1. Sc2AsSe (I41/amd): DFT-r2SCAN lowest of the three principal plasma energies 3.62 eV, intermediate-to-maximum principal plasma frequency ratio 1, planar-surface α<sub>s</sub> 58 %, visible light transmittance of a film 10 nm thick 53 %, localized surface plasmon resonance quality factor −ε<sub>1</sub>/ε<sub>2</sub> at 633 nm 0.00, optical reflectivity at a wavelength of 633 nm 26 %
2. CoBe<sub>3</sub> (I4/mmm, #139): DFT-r2SCAN cell volume per atom 8.3 Å³ per atom
3. zinc-blende Ge<sub>0.5</sub>Si<sub>0.5</sub>: MPB, on r2SCAN with the gap of HSE06 min. pitch of two adjacent waveguides operating at 1550 nm 974 nm
4. Tl<sub>2</sub>SeBr<sub>4</sub> (I4/mmm, #139), gap: HSE06, wavelength: 589, thickness: 500: r2SCAN with independent particles and HSE06's gap, at long wavelengths static refractive index in the independent-particle approximation 2.25, independent-particle birefringence Δn in the long-wavelength limit 0.412
5. FeCoB (Fmmm): DFT-r2SCAN intermediate-to-maximum principal plasma frequency ratio 1, planar-surface α<sub>s</sub> 40 %, visible light transmittance of a film 10 nm thick 23 %, localized surface plasmon resonance quality factor −ε<sub>1</sub>/ε<sub>2</sub> at 633 nm 0.11, optical reflectivity at a wavelength of 633 nm 56 %, 633 nm reflectivity contrast between light polarizations 12 points
6. Ag<sub>2</sub>Te<sub>2</sub>S (C2/m, #12): r2SCAN+rVV10 modulus of rigidity (G) 8 GPa, elastic modulus 23 GPa
7. ScZr<sub>3</sub> (P6<sub>3</sub>/mmc, #194): DFT-r2SCAN modulus of rigidity (G) 47 GPa, elastic modulus 118 GPa
8. Hf<sub>3</sub>SnO<sub>8</sub> (P2, #3): DFT-r2SCAN volumetric mass density 8.90 g/cc, formation energy with respect to competing phases 34 meV atom⁻¹, atomisation energy per atom 7.04 eV atom⁻¹
9. Mn<sub>4</sub>Ta<sub>2</sub>O<sub>9</sub> (P-3c1, #165): DFT-HSE06 (remark: without scattering by spins) lattice thermal conductivity along the a axis at 300 K from the Boltzmann transport equation with HSE06 3.52 W/(m·K), bb component of the lattice thermal conductivity tensor at 300 K (BTE with HSE06 force constants) 3.52 W/(m·K), lattice thermal conductivity along the c axis at 300 K (BTE, HSE06) 4.13 W/(m·K), directionally averaged lattice thermal conductivity κ<sub>L</sub> of the isotopically pure crystal at 300 K from the HSE06 phonon BTE 3.73 W/(m·K), lattice thermal conductivity (LTC) along the highest-LTC direction, HSE06-BTE, 300 K 4.13 W/(m·K)
10. KNaSe (Pnma, #62): DFT-HSE06 calculated band gap 3.11 eV
11. RbAu4Zn4 (I4/m): DFT-r2SCAN net spin moment 0.00 μB per atom
12. ZrGeTe4 (Cmc21): vdW-DF3-opt2 net spin moment 0.00 μB per atom
13. FeCo<sub>5</sub>Ga<sub>2</sub> (R-3m, #166): DFT-r2SCAN bulk modulus B 188 GPa
14. K<sub>2</sub>Zn<sub>3</sub>SnP<sub>4</sub> (C222, #21), bands: hse06, direction: fastest, kelvin: 300, field: 100, length: 50: ensemble Monte Carlo (on r2SCAN's valleys corrected by HSE06) (remark: with imaginary phonons left out, with couplings borrowed from higher states) electron ⟨v⟩ over the first 50 nm travelled at F = 100 kV/cm 1.35 10⁷ cm/s, electron mobility parallel to the electric field (Monte Carlo) 190 cm2/V·s
15. PbZrO<sub>4</sub> (P2/c, #13), temperature: 300: Boltzmann equation in r2SCAN r2SCAN direction-averaged lattice thermal conductivity κ<sub>L</sub> at 300 K 9 W/(m·K), smallest principal value of the lattice thermal conductivity tensor at 300 K from the Boltzmann transport equation with r²SCAN 6.89 W/(m·K), lattice thermal conductivity anisotropy ratio κ<sub>max</sub>/κ<sub>min</sub> at 300 K (BTE, r2SCAN) 1.54, mean phonon Γ/ω at 300 K (r2SCAN BTE) 1.74 %, ratio of coherence conductivity κ<sub>c</sub> to total lattice thermal conductivity κ<sub>L</sub> at 300 K (BTE with the r2SCAN functional) 4.07 %
16. SrNi<sub>2</sub>As<sub>2</sub> (I4/mmm, #139): DFT-PBEsol net spin moment 0.00 μB per atom